Computed values

O-deficient site (V_O) with added S close to the a-Al2O3/a-InGaZnO4 interface, 1.5 Å into the amorphous InGaZnO4 from interface 1 by r2SCAN (remark: one site in one model; the glass itself may hold the carrier; the same calculation in HSE06 missed its lab check) => ε(+2/0) − E_VBM, a-InGaZnO4 0.94 eV